First-principles data

Task: estimate the r2SCAN+rVV10 result for a surface O atom (bonded to 3 Ti; accepting an H bond from N; 0.1 Å below the adsorbate-free surface's top heavy atom; one of 3 alike) beside reacted Hf(NEtMe)4 (turned into C12H35HfN4 (with H3 from the slab, on O)) on TiN(111) with a mixed O/OH termination (O:OH = 2:1) filling all sites of the next N layer (coverage 0.62 per nm²) (remark: an idealized termination; other products may be lower).
Answer: shortest O-Ti bond distance 2.01 Å, longest O-Ti bond distance 2.03 Å and H···A distance as acceptor A in N–H···A 1.51 Å